Ta8B11 (space group Imm2); r²SCAN; theoretical density: 13.21 g/cc; energy above the convex hull of competing phases: 18 meV/atom; cohesion energy: 7.74 eV per atom; N(E_F): 0.23 per eV per atom